DFT results

When copper(I) telluride (P43212, tetragonal) is calculated with DFT-r2SCAN, the frequency of the lowest Γ-point optical mode (negative values denote imaginary frequencies) is -38.50 1/cm.
When Mg2STe (P3m1, trigonal) (under biaxial strain of +2.25% in the (0001) plane) is calculated with DFT-r2SCAN, the cell parameter a is 4.382 angstrom, the c is 6.838 angstrom, the D_calc is 3.041 g/cm³, the ⟨d_NN⟩ is 2.551 angstrom, the shortest bond length from Mg to its first coordination sphere is 2.440 angstrom and the largest Mg–ligand distance in the first coordination shell is 2.814 angstrom.
When Sn2Si3C4Ge (R3m, rhombohedral) (under an applied pressure of 1.5 GPa) is calculated with DFT-PBEsol, the volume per atom is 14 A^3/atom.
When Ni4CoFeTa2 (Cmmm, orthorhombic) is calculated with PBEsol+DMFT, the largest local d moment surviving at long times in the paramagnet is 1.153 μB, the largest unscreened (instantaneous) d-shell local moment is 1.990 μB and the quasiparticle mass enhancement factor m*/m_b is 1.988.
When Ag2InAlO4 (P-3m1) is calculated with r²SCANh, the theoretical E_g (direct) is 2.820 eV.
We ran r²SCAN+D3(BJ) on Sn2HfS6 (R-3, rhombohedral) (remark: without LO-TO splitting) and found that its ω_max(Γ) is 331 1/cm.
We ran DFT-r2SCAN on Ga3Os (P42/mnm, tetragonal) (biaxially strained by +2.4% in the (001) plane, cell otherwise fixed) and found that its ⟨d_NN⟩ is 2.499 angstrom, its shortest bond length from Os to its first coordination sphere is 2.489 angstrom and its largest Os–ligand distance in the first coordination shell is 3.037 angstrom.
When Sb3Al2P3As2 (Imm2, orthorhombic) is calculated with DFT-PBEsol, the formation energy from the elements is 0.1 eV/atom.
We ran HSE06+BSE on Na3TeF (Pm-3m, cubic) (under uniaxial strain of +3.6% in the [111] direction, other dimensions fixed) and found that its BSE refractive index at 589 nm is 2.442.
When zinc sulphide (P63mc, hexagonal) is calculated with DFT-PBEsol, the static dielectric constant ε_0 is 9. Measurements on ZnS (phase not stated) find a static permittivity of 8.37 (298 K, at 10 kHz).
We ran DFT-PBEsol on KBrF2 (P63/mmc, hexagonal) and found that its average electron effective mass is 1.05 mₑ.
We ran DFT-PBEsol on W2Hf3 (R-3m, rhombohedral) and found that its incompressibility is 159 GPa.